DFT results

Compound, System, Functional, Remark, Result
Ti on the Al sublattice at the metastable structure of the Σ5 (310)[001] symmetric tilt boundary in θ-CuAl2, "substituted for the most compressed Al atom, one solute atom per 0.91 nm² of grain boundary", DFT (r2SCAN), not checked against measurements, segregation energy relative to a substitutional site in bulk CuAl2 (negative = favorable segregation) 0.28 eV
Cl substituting for Al at the metastable form of the coincidence interface of Al-terminated θ-CuAl2(001) with Ta-terminated WC-type TaN(0001), "substituting on the most compressed Al site, one solute atom per 1.08 nm², matched at 3:15 surface cells, rotated by 15°, TaN strained by 0.1% and -3.7%", DFT (r2SCAN), "not checked against measurements; an idealized interface, with no sites tried inside the TaN; the clean interface may be only metastable", segregation energy relative to a substitutional site in bulk CuAl2 (negative = favorable segregation) -0.16 eV
Cl substituting for Al at the coincidence interface of Al-terminated θ-CuAl2(001) with Ti(0001), "substituting for Al on the interface plane, one solute atom per 1.08 nm², matched at 3:15 surface cells, rotated by 15°, Ti strained by 0.1% and -3.6%", DFT (r2SCAN), "not checked against measurements; an idealized interface, with no sites tried inside the Ti; the partner has distorted; the host has moments that may be an artifact; the interface was relaxed in a higher electronic state; the solute relaxes over 1 Å off that site", segregation energy relative to a substitutional site in bulk CuAl2 (negative = favorable segregation) -1.37 eV
Cl substituting for Al at the coincidence interface of Al-terminated θ-CuAl2(001) with two sheets of graphene, "substituting on the most open Al site, one solute atom per 1.08 nm², matched at 3:20 surface cells, rotated by 15°, graphene strained by 3.5% and -0.4%", r²SCAN+rVV10, "not checked against measurements; an idealized interface, with no sites tried inside the graphene; the solute relaxes over 1 Å off that site", segregation energy relative to a substitutional site in bulk CuAl2 (negative = favorable segregation) -2.18 eV
Cu substituting for Al at the coincidence interface of Al-terminated θ-CuAl2(001) with O-terminated α-quartz SiO2(0001), "antisite on the Al sublattice at 1.7 Å from the interfacial plane, 1.08 nm² per antisite, 3:5 supercell matching, rotation 15°, in-plane strain in SiO2 of 3.5% and -0.4%", DFT (r2SCAN), "not checked against measurements; an idealized interface, with no sites tried inside the SiO2; the partner has distorted; a lower structure may exist", segregation energy relative to a substitutional site in bulk CuAl2 (negative = favorable segregation) -0.27 eV
Cu substituting for Al at the coincidence interface of Al-terminated θ-CuAl2(001) with TiN(001), "one antisite in an interface area of 0.72 nm², surface-cell ratio 1:4, relative rotation 0°, mismatch accommodated in TiN (0.3%, 0.3%)", DFT (r2SCAN), "not checked against measurements; an idealized interface, with no sites tried inside the TiN; the antisite atom relaxes over 1 Å off that site", energy of the solute at its most stable segregation site minus that on a substitutional site in bulk CuAl2 -0.38 eV